Computed values

r²SCAN+rVV10 run on Ba2SBr2 (#166) finished: computed minimum vertical band gap = 3.801 eV
GLLB-SC run on HfBa2O4 (#139), (110) plane strained biaxially by -0.5% finished: computed minimum vertical band gap = 6.444 eV
HSE run on MgCd4S4Te (#44) finished: computed minimum vertical band gap = 1.703 eV
r²SCAN run on IrHf2Si2 (#127), +4.5% [100]/[001] shear strain finished: average nearest-neighbor distance ⟨dNN⟩ = 2.499 Å, shortest Hf–X distance (X in the first shell) = 2.666 Å, longest Hf bond length in the first coordination shell = 3.274 Å
GGA-PBEsol run on W2Si (#162), (0001) plane strained biaxially by -2% finished: mean atomic volume = 17.4 Å³/atom
HSE run on SrRuTeO6 (P-31c) finished: computed band gap Eg = 1.98 eV
GGA-PBEsol run on Hg6Ag2Sr (#71) finished: electronic DOS in a window of about ±0.2 eV centered on the Fermi energy = 0.345 states/eV per atom
B1WC run on Se3S (#5), ordered C2 structure with 50% unlike-atom pairs finished: computed band gap Eg = 2.38 eV
r²SCAN+D3(BJ) run on C12H10Cl2CdN2O4 (#2) finished: D_calc = 2.116 g/cm^3, average nearest-neighbor distance ⟨dNN⟩ = 1.269 Å, length of lattice vector a = 3.706 Å, b-axis length = 6.527 Å, c = 14.22 Å, Cd-site bond length averaged over the 6 nearest neighbours = 2.539 Å
HSE run on Al2Mn3PdZr2 (#156), spin polarisation off finished: mean atomic volume = 15.6 Å³/atom
v2-sregTM run on CoNi2Sn (P4/mmm) finished: net spin moment = 0.30 μB per atom
SevenNet-l3i5 (machine-learned potential) run on Cu4PtSr (#187) finished: ΔHf = -0.25 eV atom⁻¹
vdW-DF2 run on Al4In2AsPSb4 (#8) finished: mean atomic volume = 31.5 Å³/atom
evGW0@r²SCAN run on GaBi3S3Te3 (#6), (001) plane strained biaxially by +2.4% finished: computed minimum vertical band gap = 1.247 eV, median energy of optical excitations = 3.551 eV
PBEsol+DMFT run on MnTaMoIr (P-43m) finished: largest lasting magnetic moment of any d shell in the paramagnetic regime = 2.928 μB, maximum equal-time d-shell moment = 3.265 μB
r²SCAN run on AlIn2As3 (#44) (remark: without LO-TO splitting) finished: maximum zone-center phonon frequency (no LO-TO splitting) = 343 cm-1